First-principles data

| formula | space group | system | functional | remark | result |
|---|---|---|---|---|---|
| YGaAl2N4 | Pmm2 | +1.2% uniaxial strain along [010] | r2SCAN meta-GGA | without LO-TO splitting | ω_max(Γ) 723 cm⁻¹ |
| CrHfAs2 | P-3m1 | -1% biaxial strain in the (0001) plane | DFT-LDA | - | average DOS within approximately ±0.4 eV of the Fermi level 0.559 states/eV per atom; max. atomic spin moment ms 2.624 μB |